Computed values

[B3LYP-D4/C-PCM with no outer waters] aqueous [B(C2H4NO2)(OH)2], tetrahedral, singlet, ligand bound by 1 amine N and 1 carboxyl O; ligand, in any protonation state: glycinate: length of the bond between B and the carboxyl O of the ligand = 1.524 Å, d(B–N_amine) = 1.637 Å, minimum boron–oxygen bond length to an OH ligand = 1.423 Å, d_max(B–OH) = 1.428 Å